Within r2SCAN ΔSCF on r2SCAN+rVV10 geometries, an Al atom (in C3H8AlO2; bonded to 2 O, and to 3 O of the surface) of the adsorbed product of the step O-AlMe(OiPr)* + H2O → O-Al(OH)(OiPr)* + CH4 (earlier: AlMe2(OiPr) monomer binds at O-H and loses Me as CH4) on α-Al₂O₃ (0001) (hydroxylated, bridging OH: 15.3 nm⁻²) (surface coverage 0.73 nm⁻²) (remark: its lab check passed, but had no case like this; its calibration, in a metal, may not carry over; the product may have lower forms) is found to have a binding energy E_b of the aluminum 2p3/2 level with respect to the vacuum level of the surface without adsorbates (calibrated to one measured line) of 77.74 eV.

A surface Al atom (bonded to 2 Al, and to C, N and Si of the adsorbate; 2.1 Å above the adsorbate-free surface's top heavy atom) beside the adsorbed product of the step SiMe3* → SiMe2* + Me* (earlier: SiMe3(NMe2) dissociates at its bond to NMe2) on pristine aluminum (111) substrate (surface coverage 0.91 nm⁻²) was studied in r2SCAN ΔSCF on r2SCAN+rVV10 geometries (remark: its lab check passed, but had no case like this; the product may have lower forms), where its Al 2p3/2 BE (vs. E_F, one-point calibration to experiment) equals 72.53 eV, its Al 2p3/2 binding energy shift relative to the substrate peak equals -0.12 eV, its ΔBE_initial(Al 2p3/2) vs. substrate peak equals -0.60 eV and its final-state (screening) contribution to the Al 2p3/2 binding energy shift from the substrate line equals 0.48 eV.

Within PBEsol ΔSCF on r2SCAN+rVV10 geometries, a surface Al atom (bonded to 6 Ni and 3 Al, and to O and C of the adsorbate; 0.1 Å above the adsorbate-free surface's top heavy atom; one of 2 alike) beside intact adsorbed Mo(CO)6 on bare NiAl(110) (coverage 1.08 per nm²) (remark: its lab check passed, but had no case like this; its calibration, in a metal, may not carry over; at best metastable, as a reacted form is lower) is found to have an Al 2p3/2 BE (vs. E_F, one-point calibration to experiment) of 72.99 eV.

Within HSE06 ΔSCF on r2SCAN+rVV10 geometries, a surface Al atom (bonded to 3 N, and to C of the adsorbate; 0.1 Å below the adsorbate-free surface's top heavy atom) beside the adsorbed product of the step SiMe3(NMe2) → SiMe3* + NMe2* on pristine AlN (101̄0) facet (surface coverage 1.08 nm⁻²) (remark: its lab check passed, but had no case like this; its calibration, in a metal, may not carry over; the product may have lower forms) is found to have a binding energy E_b of the aluminum 2p3/2 level with respect to the vacuum level of the surface without adsorbates (calibrated to one measured line) of 78.11 eV.

Within RPBE ΔSCF on r2SCAN+rVV10 geometries, a surface Al atom (bonded to 6 Ru and 2 Al, and to O of the adsorbate; level with the adsorbate-free surface's top heavy atom; one of 3 alike) beside reacted O3 (split into 3 × O (on Al and Ru)) on bare RuAl(110) (coverage 1.00 per nm²) (remark: its lab check passed, but had no case like this; its calibration, in a metal, may not carry over; other products may be lower) is found to have an Al 2p3/2 BE (vs. E_F, one-point calibration to experiment) of 72.00 eV.

Within HSE06 ΔSCF on r2SCAN+rVV10 geometries, an Al atom (in C2H5Al; bonded to C, and to 2 O of the surface) of the adsorbed product of the step O-H* + O-AlEt2* → (O)2AlEt* + C2H6 (earlier: AlEt3 monomer binds at O-H and loses Et as C2H6) on amorphous SiO2 with 4.1 OH per nm² (coverage 0.69 per nm²) (remark: its lab check passed, but had no case like this; one small patch, and a learned potential made the glass; the surface is metastable, as it has a lower form; its calibration, in a metal, may not carry over; the product may have lower forms) is found to have a binding energy E_b of the aluminum 2p3/2 level with respect to the vacuum level of the surface without adsorbates (calibrated to one measured line) of 80.58 eV.